Relaxed structures from a DFT study of AlH(CH2CHCH2) adsorbed on Al-terminated NiAl(100)

They can include metastable forms and reference structures, such as a clean host or a free molecule. Learned potentials proposed many of the starting structures, and made any amorphous part.

A slab (Al49C3H6Ni36), relaxed in rev-vdW-DF2 with the first 48 atoms held:
94
Lattice="10.3862 0 0 -3.9947 9.5872 0 0 0 25" pbc="T T F"
Al 1.997 0.4 6
Al 5.992 1.198 6
Al -0.399 1.997 6
Al 3.595 2.796 6
Al 7.59 3.595 6
Al 1.198 4.394 6
Al 5.193 5.193 6
Al -1.198 5.992 6
Al 2.796 6.791 6
Al 6.791 7.59 6
Al 0.399 8.389 6
Al 4.394 9.188 6
Ni 0 0 7.44
Ni 3.995 0.799 7.44
Ni 7.989 1.598 7.44
Ni 1.598 2.397 7.44
Ni 5.593 3.196 7.44
Ni -0.799 3.995 7.44
Ni 3.196 4.794 7.44
Ni 7.19 5.593 7.44
Ni 0.799 6.392 7.44
Ni 4.794 7.19 7.44
Ni -1.598 7.989 7.44
Ni 2.397 8.788 7.44
Al 1.997 0.4 8.881
Al 5.992 1.198 8.881
Al -0.399 1.997 8.881
Al 3.595 2.796 8.881
Al 7.59 3.595 8.881
Al 1.198 4.394 8.881
Al 5.193 5.193 8.881
Al -1.198 5.992 8.881
Al 2.796 6.791 8.881
Al 6.791 7.59 8.881
Al 0.399 8.389 8.881
Al 4.394 9.188 8.881
Ni 0 0 10.321
Ni 3.995 0.799 10.321
Ni 7.989 1.598 10.321
Ni 1.598 2.397 10.321
Ni 5.593 3.196 10.321
Ni -0.799 3.995 10.321
Ni 3.196 4.794 10.321
Ni 7.19 5.593 10.321
Ni 0.799 6.392 10.321
Ni 4.794 7.19 10.321
Ni -1.598 7.989 10.321
Ni 2.397 8.788 10.321
Al 1.211 4.386 11.746
Al 2.777 6.789 11.743
Al 4.399 9.193 11.746
Al 2.006 0.392 11.784
Al 5.98 1.198 11.775
Al -0.401 2.001 11.769
Al 3.611 2.783 11.757
Al 7.605 3.596 11.773
Al 5.199 5.188 11.75
Al -1.208 6.018 11.788
Al 6.791 7.599 11.769
Al 0.382 8.383 11.783
Ni 0.017 0.031 13.245
Ni 7.997 1.591 13.242
Ni 1.614 2.37 13.203
Ni 5.627 3.215 13.209
Ni -0.766 4.025 13.198
Ni 3.218 4.812 13.238
Ni 7.201 5.595 13.219
Ni 0.781 6.342 13.23
Ni 4.754 7.166 13.154
Ni 2.393 8.784 13.185
Ni 3.966 0.751 13.342
Ni -1.64 8.049 13.333
Al 3.637 2.812 14.53
Al 6.011 1.196 14.602
Al 1.244 4.366 14.578
Al 5.213 5.208 14.611
Al 2.789 6.806 14.582
Al 6.709 7.583 14.593
Al 0.435 8.333 14.616
Al 4.389 9.149 14.552
Al -0.413 2 14.65
Al 7.598 3.605 14.658
Al -1.249 6.053 14.72
Al 1.961 0.435 14.818
H 0.979 4.379 16.239
Al -0.802 4.131 16.533
H 9.662 0.775 16.743
C 1.421 1.079 16.683
C -0.018 1.629 16.68
H 2.122 1.901 16.927
H 1.552 0.321 17.478
C -0.387 2.645 17.785
H 9.137 2.32 18.384
H 0.454 2.863 18.46

A slab (Al49C3H6Ni36), relaxed in rev-vdW-DF2 with the first 48 atoms held:
94
Lattice="10.3862 0 0 -3.9947 9.5872 0 0 0 25" pbc="T T F"
Al 1.997 0.4 6
Al 5.992 1.198 6
Al -0.399 1.997 6
Al 3.595 2.796 6
Al 7.59 3.595 6
Al 1.198 4.394 6
Al 5.193 5.193 6
Al -1.198 5.992 6
Al 2.796 6.791 6
Al 6.791 7.59 6
Al 0.399 8.389 6
Al 4.394 9.188 6
Ni 0 0 7.44
Ni 3.995 0.799 7.44
Ni 7.989 1.598 7.44
Ni 1.598 2.397 7.44
Ni 5.593 3.196 7.44
Ni -0.799 3.995 7.44
Ni 3.196 4.794 7.44
Ni 7.19 5.593 7.44
Ni 0.799 6.392 7.44
Ni 4.794 7.19 7.44
Ni -1.598 7.989 7.44
Ni 2.397 8.788 7.44
Al 1.997 0.4 8.881
Al 5.992 1.198 8.881
Al -0.399 1.997 8.881
Al 3.595 2.796 8.881
Al 7.59 3.595 8.881
Al 1.198 4.394 8.881
Al 5.193 5.193 8.881
Al -1.198 5.992 8.881
Al 2.796 6.791 8.881
Al 6.791 7.59 8.881
Al 0.399 8.389 8.881
Al 4.394 9.188 8.881
Ni 0 0 10.321
Ni 3.995 0.799 10.321
Ni 7.989 1.598 10.321
Ni 1.598 2.397 10.321
Ni 5.593 3.196 10.321
Ni -0.799 3.995 10.321
Ni 3.196 4.794 10.321
Ni 7.19 5.593 10.321
Ni 0.799 6.392 10.321
Ni 4.794 7.19 10.321
Ni -1.598 7.989 10.321
Ni 2.397 8.788 10.321
Al 7.582 3.568 11.747
Al 5.197 5.164 11.739
Al 6.821 7.598 11.748
Al 2.008 0.402 11.774
Al 5.971 1.187 11.793
Al -0.419 1.986 11.761
Al 3.596 2.784 11.796
Al 1.198 4.417 11.761
Al -1.178 6.015 11.754
Al 2.79 6.812 11.764
Al 0.402 8.411 11.799
Al 4.38 9.182 11.765
Ni 7.208 5.568 13.143
Ni 4.865 7.137 13.15
Ni 1.561 2.41 13.225
Ni -0.812 4.013 13.151
Ni 3.194 4.831 13.199
Ni 6.375 9.574 13.232
Ni 7.934 1.558 13.278
Ni 5.61 3.149 13.262
Ni 0.809 6.455 13.302
Ni -1.545 8 13.288
Ni 2.35 8.824 13.303
Ni 3.99 0.807 13.389
Al 1.911 0.395 14.598
Al -0.455 2.027 14.575
Al 7.613 3.622 14.573
Al 1.164 4.418 14.589
Al 5.237 5.184 14.572
Al -1.221 5.962 14.583
Al 2.875 6.8 14.574
Al 6.813 7.54 14.572
Al 4.421 9.111 14.572
Al 3.567 2.949 14.651
Al 6.018 1.22 14.796
Al 0.403 8.376 14.807
H 1.977 0.515 16.324
Al 3.457 1.439 16.623
C 6.079 0.941 16.817
C 0.589 8.456 16.831
H 6.98 0.301 16.969
H 1.453 7.786 17.051
H 6.296 1.901 17.32
H -0.293 7.981 17.296
C 4.838 0.261 17.417
H 4.87 0.245 18.522

A slab (Al49C3H6Ni36), relaxed in rev-vdW-DF2 with the first 48 atoms held:
94
Lattice="10.3862 0 0 -3.9947 9.5872 0 0 0 25" pbc="T T F"
Al 1.997 0.4 6
Al 5.992 1.198 6
Al -0.399 1.997 6
Al 3.595 2.796 6
Al 7.59 3.595 6
Al 1.198 4.394 6
Al 5.193 5.193 6
Al -1.198 5.992 6
Al 2.796 6.791 6
Al 6.791 7.59 6
Al 0.399 8.389 6
Al 4.394 9.188 6
Ni 0 0 7.44
Ni 3.995 0.799 7.44
Ni 7.989 1.598 7.44
Ni 1.598 2.397 7.44
Ni 5.593 3.196 7.44
Ni -0.799 3.995 7.44
Ni 3.196 4.794 7.44
Ni 7.19 5.593 7.44
Ni 0.799 6.392 7.44
Ni 4.794 7.19 7.44
Ni -1.598 7.989 7.44
Ni 2.397 8.788 7.44
Al 1.997 0.4 8.881
Al 5.992 1.198 8.881
Al -0.399 1.997 8.881
Al 3.595 2.796 8.881
Al 7.59 3.595 8.881
Al 1.198 4.394 8.881
Al 5.193 5.193 8.881
Al -1.198 5.992 8.881
Al 2.796 6.791 8.881
Al 6.791 7.59 8.881
Al 0.399 8.389 8.881
Al 4.394 9.188 8.881
Ni 0 0 10.321
Ni 3.995 0.799 10.321
Ni 7.989 1.598 10.321
Ni 1.598 2.397 10.321
Ni 5.593 3.196 10.321
Ni -0.799 3.995 10.321
Ni 3.196 4.794 10.321
Ni 7.19 5.593 10.321
Ni 0.799 6.392 10.321
Ni 4.794 7.19 10.321
Ni -1.598 7.989 10.321
Ni 2.397 8.788 10.321
Al 1.998 0.423 11.748
Al 6.798 7.573 11.732
Al 4.397 9.18 11.742
Al 5.976 1.192 11.767
Al -0.411 2.023 11.773
Al 3.587 2.795 11.756
Al 7.597 3.575 11.777
Al 1.192 4.384 11.765
Al 5.184 5.2 11.765
Al -1.197 6.005 11.784
Al 2.8 6.788 11.757
Al 0.431 8.389 11.768
Ni -0.002 0.006 13.132
Ni 8.001 1.525 13.214
Ni 1.571 2.373 13.244
Ni 5.556 3.217 13.208
Ni 3.18 4.791 13.25
Ni 7.195 5.519 13.222
Ni 0.84 6.351 13.219
Ni 4.783 7.223 13.223
Ni -1.578 8.09 13.193
Ni 3.943 0.791 13.268
Ni -0.808 4.044 13.296
Ni 2.486 8.786 13.262
Al 6.805 7.566 14.468
Al 5.968 1.197 14.555
Al 3.587 2.793 14.566
Al 1.208 4.368 14.649
Al 5.197 5.222 14.607
Al -1.207 6.194 14.63
Al 2.805 6.781 14.601
Al 0.471 8.39 14.569
Al 1.937 0.376 14.734
Al -0.436 1.994 14.674
Al 7.534 3.493 14.656
Al 4.466 9.174 14.741
H 0.753 4.198 16.34
Al -1.043 4.36 16.366
C -0.214 1.135 16.547
C 9.042 0.088 16.621
C 1.216 0.56 16.619
H 8.151 0.537 17.095
H 1.883 1.278 17.128
H 5.333 8.808 17.246
H -2.742 9.215 17.213
H -0.349 1.876 17.36

A slab (Al49C3H6Ni36), relaxed in rev-vdW-DF2 with the first 48 atoms held:
94
Lattice="10.3862 0 0 -3.9947 9.5872 0 0 0 25" pbc="T T F"
Al 1.997 0.4 6
Al 5.992 1.198 6
Al -0.399 1.997 6
Al 3.595 2.796 6
Al 7.59 3.595 6
Al 1.198 4.394 6
Al 5.193 5.193 6
Al -1.198 5.992 6
Al 2.796 6.791 6
Al 6.791 7.59 6
Al 0.399 8.389 6
Al 4.394 9.188 6
Ni 0 0 7.44
Ni 3.995 0.799 7.44
Ni 7.989 1.598 7.44
Ni 1.598 2.397 7.44
Ni 5.593 3.196 7.44
Ni -0.799 3.995 7.44
Ni 3.196 4.794 7.44
Ni 7.19 5.593 7.44
Ni 0.799 6.392 7.44
Ni 4.794 7.19 7.44
Ni -1.598 7.989 7.44
Ni 2.397 8.788 7.44
Al 1.997 0.4 8.881
Al 5.992 1.198 8.881
Al -0.399 1.997 8.881
Al 3.595 2.796 8.881
Al 7.59 3.595 8.881
Al 1.198 4.394 8.881
Al 5.193 5.193 8.881
Al -1.198 5.992 8.881
Al 2.796 6.791 8.881
Al 6.791 7.59 8.881
Al 0.399 8.389 8.881
Al 4.394 9.188 8.881
Ni 0 0 10.321
Ni 3.995 0.799 10.321
Ni 7.989 1.598 10.321
Ni 1.598 2.397 10.321
Ni 5.593 3.196 10.321
Ni -0.799 3.995 10.321
Ni 3.196 4.794 10.321
Ni 7.19 5.593 10.321
Ni 0.799 6.392 10.321
Ni 4.794 7.19 10.321
Ni -1.598 7.989 10.321
Ni 2.397 8.788 10.321
Al 3.592 2.803 11.74
Al 7.618 3.594 11.733
Al 5.172 5.226 11.749
Al 2.008 0.375 11.777
Al 6.02 1.187 11.757
Al -0.384 1.965 11.791
Al 1.171 4.386 11.768
Al -1.197 5.979 11.768
Al 2.779 6.831 11.786
Al 6.774 7.593 11.781
Al 0.396 8.392 11.78
Al 4.401 9.192 11.803
Ni 5.628 3.217 13.056
Ni 3.165 4.798 13.142
Ni 7.172 5.573 13.147
Ni 4.061 0.868 13.182
Ni 1.655 2.359 13.23
Ni 7.974 1.661 13.257
Ni -0.842 3.964 13.274
Ni 0.743 6.392 13.269
Ni 4.783 7.2 13.331
Ni -1.643 7.902 13.255
Ni 2.374 8.873 13.323
Ni -3.926 9.491 13.346
Al 2.094 0.373 14.587
Al -0.357 1.967 14.597
Al 3.641 2.841 14.618
Al 1.219 4.363 14.584
Al 5.114 5.143 14.604
Al 2.75 6.786 14.597
Al 0.357 8.429 14.592
Al 4.394 9.246 14.618
Al 5.973 1.291 14.731
Al 7.535 3.653 14.677
Al -1.185 5.953 14.703
Al 6.77 7.476 14.78
Al 5.544 3.265 16.537
C -2.032 5.729 16.539
C 7.298 6.856 16.643
C 7.799 4.291 16.686
H 8.62 3.583 16.911
H -2.633 7.731 17.14
H -1.267 5.857 17.329
H 6.428 6.559 17.258
H 7.164 4.252 17.596
H 5.311 3.198 18.118

A slab (Al49C3H6Ni36), relaxed in rev-vdW-DF2 with the first 48 atoms held:
94
Lattice="10.3862 0 0 -3.9947 9.5872 0 0 0 25" pbc="T T F"
Al 1.997 0.4 6
Al 5.992 1.198 6
Al -0.399 1.997 6
Al 3.595 2.796 6
Al 7.59 3.595 6
Al 1.198 4.394 6
Al 5.193 5.193 6
Al -1.198 5.992 6
Al 2.796 6.791 6
Al 6.791 7.59 6
Al 0.399 8.389 6
Al 4.394 9.188 6
Ni 0 0 7.44
Ni 3.995 0.799 7.44
Ni 7.989 1.598 7.44
Ni 1.598 2.397 7.44
Ni 5.593 3.196 7.44
Ni -0.799 3.995 7.44
Ni 3.196 4.794 7.44
Ni 7.19 5.593 7.44
Ni 0.799 6.392 7.44
Ni 4.794 7.19 7.44
Ni -1.598 7.989 7.44
Ni 2.397 8.788 7.44
Al 1.997 0.4 8.881
Al 5.992 1.198 8.881
Al -0.399 1.997 8.881
Al 3.595 2.796 8.881
Al 7.59 3.595 8.881
Al 1.198 4.394 8.881
Al 5.193 5.193 8.881
Al -1.198 5.992 8.881
Al 2.796 6.791 8.881
Al 6.791 7.59 8.881
Al 0.399 8.389 8.881
Al 4.394 9.188 8.881
Ni 0 0 10.321
Ni 3.995 0.799 10.321
Ni 7.989 1.598 10.321
Ni 1.598 2.397 10.321
Ni 5.593 3.196 10.321
Ni -0.799 3.995 10.321
Ni 3.196 4.794 10.321
Ni 7.19 5.593 10.321
Ni 0.799 6.392 10.321
Ni 4.794 7.19 10.321
Ni -1.598 7.989 10.321
Ni 2.397 8.788 10.321
Al 1.999 0.417 11.733
Al 0.409 8.402 11.731
Al 6.008 1.22 11.791
Al -0.406 2.008 11.767
Al 3.609 2.818 11.765
Al 7.576 3.585 11.806
Al 1.191 4.402 11.776
Al 5.192 5.173 11.805
Al -1.219 5.976 11.75
Al 2.809 6.779 11.767
Al 6.781 7.564 11.752
Al 4.402 9.177 11.77
Ni -1.579 8.021 13.127
Ni 3.997 0.826 13.193
Ni 1.609 2.406 13.215
Ni 0.764 6.432 13.176
Ni 2.397 8.775 13.189
Ni -3.968 9.569 13.168
Ni 8.013 1.6 13.294
Ni -0.838 4.001 13.283
Ni 3.201 4.803 13.306
Ni 7.155 5.543 13.289
Ni 4.809 7.142 13.293
Ni 5.594 3.185 13.389
Al -1.21 6.057 14.55
Al 2.002 0.374 14.566
Al -0.343 1.967 14.591
Al 3.521 2.784 14.605
Al 1.153 4.436 14.599
Al 2.744 6.817 14.594
Al 6.847 7.605 14.558
Al 0.371 8.411 14.58
Al 4.441 9.154 14.599
Al 6.039 1.054 14.66
Al 7.632 3.585 14.788
Al 5.185 5.21 14.799
H 3.63 2.681 16.329
Al 5.355 2.419 16.619
C 7.579 3.885 16.809
C 5.401 5.228 16.822
H 8.167 4.82 16.962
H 5.939 6.179 17.044
H 8.146 3.082 17.314
H 4.405 5.327 17.29
C 6.172 4.04 17.409
H 6.197 4.07 18.513
